Al3IrRh2 in No. 123 by r²SCAN → 300 K lattice-scattering resistivity in the basal plane 4.939 uOhm cm, phonon contribution to the c-axis resistivity at 300 K 4.826 uOhm cm, λ_ep 0.113, mean free path of electrons at 300 K 62.73 nm
CuPd2Sc3 in No. 123 by PBEsol → 300 K lattice-scattering resistivity in the basal plane 14.42 uOhm cm, phonon contribution to the c-axis resistivity at 300 K 23.46 uOhm cm, λ_ep 0.388, mean free path of electrons at 300 K 6.193 nm